Calculated properties

## Sr3SnSe2S2 (Cm)
r²SCAN+rVV10 results
modulus of rigidity (G): 25 GPa
Young's modulus: 64 GPa

## trigonal Ba3Pt (#164)
r²SCAN+rVV10 results
modulus of rigidity (G): 6 GPa
Young's modulus: 16 GPa

## orthorhombic Pd3S (#63)
DFT (LDA) results
modulus of rigidity (G): 50 GPa
Young's modulus: 136 GPa

## rhombohedral ZrTaC2 (#166)
DFT-PBEsol results
modulus of rigidity (G): 209 GPa
Young's modulus: 505 GPa

## Na2Ca2N (P-3m1)
r²SCAN+rVV10 results
modulus of rigidity (G): 9 GPa
Young's modulus: 23 GPa

## rhombohedral Mg2PtAuSnSb (#160)
r²SCAN+rVV10 results
modulus of rigidity (G): 34 GPa
Young's modulus: 92 GPa

## tetragonal CdIn (#109)
DFT-PBEsol results
modulus of rigidity (G): 4 GPa
Young's modulus: 11 GPa

## cubic Cu3GaS4 (#215)
DFT (r2SCAN) results
modulus of rigidity (G): 29 GPa
Young's modulus: 77 GPa

## KInBi (P4/nmm)
r²SCAN+rVV10 results
modulus of rigidity (G): 4 GPa
Young's modulus: 12 GPa

## orthorhombic TlCuSe4 (#19)
r²SCAN+rVV10 results
modulus of rigidity (G): 13 GPa
Young's modulus: 34 GPa

## trigonal NaYCd2Te2Se2 (#164)
r²SCAN+rVV10 results
modulus of rigidity (G): 15 GPa
Young's modulus: 41 GPa

## tetragonal NaLi2Ca3Mg3SbAs2Te3 (#129)
DFT (r2SCAN) results
modulus of rigidity (G): 27 GPa
Young's modulus: 65 GPa

## Na3Li(CN2)2 (R-3)
DFT (r2SCAN) results
modulus of rigidity (G): 17 GPa
Young's modulus: 44 GPa

## LiScSb4O8 (P-4b2)
r²SCAN+rVV10 results
modulus of rigidity (G): 17 GPa
Young's modulus: 46 GPa

## tetragonal zirconium silicon selenide (#129)
DFT-PBEsol results
modulus of rigidity (G): 81 GPa
Young's modulus: 197 GPa

## monoclinic Dy2MgTiO6 (#14)
r²SCAN+rVV10 results
modulus of rigidity (G): 101 GPa
Young's modulus: 257 GPa